{"compound": "amorphous In-Zn oxide (In:Zn = 1:2)", "system": "Zn atom (bonded to 3 O; to 4 O without the defect; 2.04 Å from the defect) at an O vacancy (charge 0; the missing O was bonded to 1 In and 3 Zn; nearest metals In at 1.9 Å, Zn at 2.0 Å, Zn at 2.5 Å, Zn at 2.6 Å and Zn at 3.3 Å)", "method": "DFT (r2SCAN)", "remark": "not checked against measurements; a learned potential made the glass; the structure isn't a minimum in HSE06; includes a lasting rearrangement of the glass; with the core hole its sign may differ", "Zn 1s binding energy shift in the initial-state approximation, relative to the Zn mean in the pristine film [eV]": 0.48, "ΔE_B(Zn 1s, initial state) with respect to the same site in the defect-free cell [eV]": 0.82}
{"compound": "clean Al(111)", "system": "surface Al atom (bonded to 6 Al, and to Cl of the adsorbate; 0.3 Å above the adsorbate-free surface's top heavy atom) beside the adsorbed product of the step MoCl5 → MoCl4* + Cl*, adsorbate coverage of 0.91 per nm²", "method": "r²SCAN+rVV10", "remark": "the product may have lower forms", "shortest Al–Al bond length [Å]": 2.82, "maximum Al–Al bond length [Å]": 2.87, "Al(surface)-Cl(adsorbate) bond distance [Å]": 2.18}
{"compound": "layered hexagonal (held flat) AlN with Lu on 33.3% of the cation sites", "system": "clamped to the wurtzite phase's (0001) plane at 0% biaxial strain, one quasi-random Al32Lu16N48 cell", "method": "r²SCAN+rVV10", "effective coordination number of aluminum": 3.4, "average bond distance of Al to its bonded neighbors [Å]": 1.853, "effective coordination number of lutetium": 4.3, "average bond distance of Lu to its bonded neighbors [Å]": 2.133, "effective coordination number of nitrogen": 3.2, "average bond distance of N to its bonded neighbors [Å]": 1.905}
{"compound": "substitutional F_N in the a-HfO₂-based stack between TiN(001) electrodes, O excess 5.2 nm⁻²", "system": "at interface 1 in the electrode's terminating plane, bound to 1 Hf + 5 Ti, defect density 8.6×10¹³ per cm²", "method": "DFT (r2SCAN)", "remark": "one site in one model; includes another atom's leaving its site; includes a wider rearrangement of the stack; not checked against measurements", "formation energy at the Fermi energy of the electrode, using F₂ and N₂ molecules as chemical potential references [eV]": -3.18}